Simulation summary

Calculations on AsSeCl in P3m1, #156 with LDA yield a K$_0$ of 35 GPa.

Calculations on Mg2Cd2Sn2Se5S in Cm with PBEsol yield a K$_0$ of 65 GPa.